DFT results

Q: What does r²SCAN+rVV10 give for the band of the O-H stretch of OH bonded to Hf and Si (one mode per cell) at the reacting site after the step Hf-O-H* + SiCl4 → Hf-O-SiCl3* + HCl (earlier: HfCl4 binds at O-H and loses Cl as HCl, then H2O replaces the grafted group's Cl with OH, releasing HCl (three times)) on α-cristobalite SiO2(101) with 4.9 single silanols per nm² (1.6 nm² cell) (remark: not checked against measurements; the product may have lower forms)?
A: The IR band intensity per simulation cell (electric field along the surface normal) is 11 km/mol.

Q: What does r²SCAN+rVV10 give for the band of the rock of SiH3 bonded to Si (mixed with the motion of the slab's own bonds; 2 modes per cell) at the reacting site after the step SiH4(g) → SiH3* + H* (at two bonded surface atoms (bare Si and bare Si)) on otherwise H-covered Si(110) (1.3 nm² cell) (remark: not checked against measurements; this method's intensities are noisy on Si and Ge, and weak ones by twofold or more; the product may have lower forms)?
A: The IR band intensity per simulation cell (electric field along the surface normal) is 0.6 km/mol.

Task: estimate the rev-vdW-DF2 result for the band of the symmetric N-H stretch of weakly hydrogen-bonded NH2 bonded to Si (2 modes per cell) at the reacting site before the step N-H* + SiMe2(NMe2)2 → N-SiMe(NMe2)2* + CH4 on β-Si₃N₄(0001) with 6.0 NH₂/nm² and 6.0 NH/nm² (1.5 nm² cell) (remark: not checked against measurements).
Answer: IR band intensity per simulation cell (electric field along the surface normal) 0.0 km/mol